1. orthorhombic AgCuIn2Sn2S8 (Imm2): r2SCAN meta-GGA Froehlich coupling parameter of the electron polaron 0.426, electron-polaron binding energy E_b 14 meV, electron polaron mass 0.19 mₑ, ⟨ħω_LO⟩ 33 meV
2. brannerite-type CuV2O6 (C2/m): r²SCAN and HSE06 high-frequency dielectric constant 5.13, ε_ion 8.99, refractive index (RI) 2.26, n_max − n_min 0.190, reflectance R (hν < E_g) 0.150, electronic polarizability 13.7 Å³ per formula unit
3. BaMnSb2 (I4/mmm): r²SCAN+rVV10 (remark: has imaginary modes; may be too low, without LO-TO splitting) maximum phonon frequency 212 cm^-1
4. cubic VWMo2 (Fm-3m): PBEsol + SOC TCR at 300 K 0.39 % per K, electrical resistivity at 77 K 0.44 μΩ·cm, 300 K resistivity of a 8 nm line along the most conductive of the three axes 15 μΩ·cm, current-weighted average electron MFP ⟨ℓ⟩ at 300 K 18 nm, τ_Drude (300 K) 20 fs, κ_e (Wiedemann–Franz, 300 K) 160 W m⁻¹ K⁻¹
5. Sr3Ga3Ge2SbO14 (P321): r2SCAN meta-GGA maximum phonon frequency 834 cm^-1, arithmetic mean of the phonon frequencies 365 cm^-1, Debye characteristic temperature from the first moment of the phonon spectrum 700 K, width of the largest phonon bandgap 64 cm^-1, ZPE 67.9 meV atom⁻¹, specific isochoric heat capacity c_v at T = 298 K 0.449 J/g·K
6. CuPt2S4 (P2/m), at 600 K: r2SCAN meta-GGA phonon frequency at which cumulative κ_lat reaches 50% of the total 44 cm^-1, phonon frequency at which cumulative κ_lat reaches 90% of the total 97 cm^-1
7. tetragonal MgGaAlSe4 (I-4), electrons in the conduction band: r²SCAN + SOC 600 K Seebeck coefficient when doped to 1e+18 carriers per cubic centimeter -481 uV/K, 600 K Seebeck coefficient when doped to 1e+19 carriers per cubic centimeter -297 uV/K, 600 K Seebeck coefficient when doped to 1e+20 carriers per cubic centimeter -174 uV/K, 600 K Seebeck coefficient when doped to 1e+21 carriers per cubic centimeter -89 uV/K
8. Ba3SrNb2O9 (P63/m): r2SCAN meta-GGA average on-site force constant of Ba 89 N/m, average on-site force constant of Sr 154 N/m, average on-site force constant of Nb 531 N/m, average on-site force constant of O 172 N/m